Simulation summary

copper (Fm-3m), Mg-S complex formed by replacing two Cu atoms with one Mg and one S, supercell with 108 lattice sites; RPBE on rescaled r2SCAN geometries (remark: not checked against measurements; only an order of magnitude, with no vibrational entropy); base-10 logarithm of the mass-action constant for pair formation at 100 °C (dilute solution, concentrations per host atom) 3.5; base-10 logarithm of the mass-action constant for pair formation at 400 °C (dilute solution, concentrations per host atom) 2.5